First-principles data

hydrogen interstitial at the coincident-site interface joining RuAl(110) to the O-terminated α-quartz-type SiO2(0001) face, most favorable segregation site, 1 solute per 1.26 nm², supercell with 10:6 surface cells, rotation angle 0°, in-plane strains in SiO2 of 1.1% and -1% by DFT (r2SCAN) (remark: an idealized interface, with no sites tried inside the SiO2; the partner has distorted; may not be fully relaxed; the host has moments that may be an artifact; the interface was relaxed in a higher electronic state) -> d_min(H-Ru) at the H solute 1.77 Å, d_min(H-Al) at the H solute 2.11 Å, net Bader charge of the H solute -0.36 e, site volume of the H solute from Voronoi tessellation 14.9 Å^3